First-principles data

We ran GGA-PBEsol on the calcium tin tantalum oxide CaSn₃Ta₄O₁₄ (R-3m, #166) (remark: doubtful: the cell and its end members may not have kept one structure) and found that its energy of mixing from Ca2Ta2O7 and Sn2Ta2O7 in the Fd-3m structure is -4.018 meV/atom.
We ran LDA on CaSnTa2O7 (Imma) (remark: doubtful: it includes the strain energy of another functional's geometry) and found that its energy of mixing from Ca2Ta2O7 and Sn2Ta2O7 in the Fd-3m structure is -5.481 meV/atom.